Q: What does PBE give for SnO2 in P63/mmc?
A: The E_form is -0.97 eV per atom.
Experiment gives SnO2 (tetragonal, P42/mnm) a formation enthalpy of -577.6 kJ/mol (298.15 K).

Q: What does PBE give for cadmium tin diphosphide in P3m1, no. 156 (+0.5% uniaxial strain along [11-20])?
A: The volume is 26.6 Å³ per atom.

Q: What does rev-vdW-DF2 give for W2SbP2 in P63/mmc (on the lattice of Cr2SbP2)?
A: The mean distance to the closest neighbouring atom is 2.466 Å and the avg. NN distance at the W site (3 neighbors) is 2.407 Å.

Task: estimate the PBEsol result for LiLaSb2 in P4/nmm, no. 129 (-1.5% biaxial strain in the (001) plane) (remark: doubtful).
Answer: density of states N(E) averaged over approximately EF ± 0.2 eV 0.166 states/eV per atom